Q: What does OFR2 give for Li3Ag6Au2 (C2/m) (remark: doubtful: it includes the strain energy of another functional's geometry)?
A: The mixing enthalpy with respect to C2/m Li3Au8 and C2/m Li3Ag8 is -25.79 meV atom⁻¹.